Compound  Method  Remark  Thermochemical threshold at 0 K [eV]
WF5⁺ + CF3 + 2e⁻ channel in electron ionization of gas-phase W(CF3)F5  ωB97M-V//ωB97X-D3(BJ)  not checked against measurements  10.88
reaction CoF2(NH2)(g) + e⁻ → CoF2(g) + NH2⁻(g)  CCSD(T)//ωB97X-D3(BJ)  not checked against measurements  1.00
gas-phase dissociative ionization e⁻ + BH2(OSiMe3) → BH2⁺ + OSiMe3 + 2 e⁻  B2GP-PLYP-D3(BJ)//ωB97X-D3(BJ)  not checked against measurements  14.74
gas-phase dissociative ionization e⁻ + AlMe(NH2) → AlMe + NH2⁺ + 2 e⁻  CCSD(T)//ωB97X-D3(BJ)  not checked against measurements  14.07